Simulation summary

r2SCAN+rVV10 predicts that MgLiP7 in P213, no. 198 has an energy of formation of -0.34 eV per atom.
r2SCAN meta-GGA gives CdHf2N in P63/mmc, no. 194 an energy of formation of -1.04 eV per atom.
r2SCAN meta-GGA gives thallium monoselenide in Fm-3m, no. 225 an energy of formation of -0.33 eV per atom. When TlSe (α, I4/mcm) is measured, the formation enthalpy is -0.316 eV/atom (298.15 K, electrochemical cell).
GGA-PBEsol gives Mo2BC in Cmcm an energy of formation of -0.34 eV per atom.
vdW-DF3-opt2 predicts that yttrium monocarbide in C2/m, no. 12 has an energy of formation of -0.34 eV per atom.
r2SCAN+U gives W5SbO20N in Cm, no. 8 an energy of formation of -1.84 eV per atom.
r2SCAN+rVV10 predicts that Al3NiDy3Si2 in P-62m, no. 189 has an energy of formation of -0.79 eV per atom.
rev-vdW-DF2 gives SiAs2Se4 in Pccm, no. 49 an energy of formation of -0.07 eV per atom.